DFT results

When the homogeneous gas reaction in which SiH2I2 and SiCl(CH3)3 swap ligands to yield SiH2ClI and SiI(CH3)3 is calculated with ωB97M-V//ωB97X-D3(BJ), the Eckart tunneling factor at the highest transition state (100 °C) is 1, the Eckart tunneling factor at the highest transition state (200 °C) is 1, the Eckart tunneling factor at the highest transition state (300 °C) is 1 and the Eckart tunneling factor at the highest transition state (400 °C) is 1. When the P vacancy at the P core of the 30° Shockley partial in InP (F-43m) (Burgers vector 1/6⟨112⟩, line along ⟨110⟩, glide plane (111), core structure: glide set, with its core atoms paired along the line, one defect per 16.7 Å of line) is calculated with dielectric-dependent r2SCAN hybrid on r2SCAN geometries (remark: the same calculation in r2SCAN missed its lab check in Si; includes the potential of a charged line, which depends on the cell), the binding energy to the dislocation (positive if they attract, Fermi level at mid-gap, charge -1 at the core and +1 in the bulk) is 1.15 eV. We ran RPBE//r2SCAN+rVV10 on the reaction Ru(EtCp)2 → C14H17Ru* + H* (dissociative adsorption) on clean (111) surface of Ir (1.02 nm² cell) (remark: r2SCAN+rVV10 missed its lab check on barriers; a lower path may exist; other bonds change too) and found that its activation barrier (from the adsorbed state) is 1.35 eV. We ran transition-state theory on rev-vdW-DF2//r2SCAN+rVV10 on the reaction O-H* + O-Ga(OH)2* → (O)2Ga(OH)* + H2O (condensation; following O-H* + GaMe3 → O-GaMe2* + CH4 and then O-GaMe2* + H2O → O-GaMe(OH)* + CH4 and then O-GaMe(OH)* + H2O → O-Ga(OH)2* + CH4; the grafted Ga is bonded to one O and one OH of the surface) on amorphous SiO2 with 4.1 OH per nm² (1.45 nm² cell) (remark: not checked against measurements; one patch of a glass that a learned potential made; the products lie above the transition state) and found that its log10 of the rate constant of crossing the barrier in s⁻¹ (100 °C) is 7.9, its log10 of the rate constant of crossing the barrier in s⁻¹ (200 °C) is 8.9, its log10 of the rate constant of crossing the barrier in s⁻¹ (300 °C) is 9.5 and its log10 of the rate constant of crossing the barrier in s⁻¹ (400 °C) is 9.9. We ran r2SCAN meta-GGA on C trapped at a vacancy of V in V2N (P-31m) (C next to 6 V, host N displaced off the lattice sites, including the vacancy's formation, C taken from CH4 with release of H2, removed V referred to the pure element) (remark: not checked against measurements; a site further from the vacancy may bind it more) and found that its solution energy (without zero-point energy) is 3.99 eV and its solution energy (with zero-point energy) is 3.45 eV. We ran r2SCAN meta-GGA on an O atom (bonded to 1 In and 2 Ga; 3.50 Å from the defect) at interstitial H (charge +1; as a hydroxyl; nearest metals Ga at 2.5 Å, In at 2.9 Å, In at 2.9 Å, Ga at 3.0 Å and Ga at 3.2 Å) in amorphous In-Ga oxide (In:Ga = 1:2) (remark: not checked against measurements; a learned potential made the glass; the structure isn't a minimum in HSE06; without the cell's charged background, about 0.2 eV higher per unit of positive charge; with the core hole its sign may differ) and found that its initial-state O 1s binding-energy shift (relative to its element's mean in the defect-free film) is -0.41 eV and its initial-state O 1s binding-energy shift (relative to the same atom without the defect) is -0.02 eV. We ran PBEsol with a finer k-mesh on r2SCAN+rVV10 geometries on the short-circuited V/PbZr0.5Ti0.5O3/V heterostructure (tetragonal P4mm film, all layers (001)-oriented) (16 cation planes thick, ending in (Zr,Ti)O2 below and PbO above, ordered alloy, bcc V strained to fit the film, single domain) (remark: not checked against measurements; the electrode is strained by up to 5.3%; an interface reacted; an energy is sensitive to spin) and found that its energy difference between the polarities (polarized up minus down) is 1.05 J/m². When CHCHCHCC on Ni-terminated δ-Ni2Si(100) (b < a < c setting) with 19.1 Si nm⁻² preadsorbed (1.05 nm² cell) is calculated with rev-vdW-DF2 (remark: the surface itself rearranges; the layer rearranges into a lower form than its reference; an adsorbed state may be short-lived), the net Bader charge on the adsorbate is -4.12 e, the work function change on adsorption is -0.27 eV and the highest harmonic wavenumber of the adsorbate is 3065 cm-1.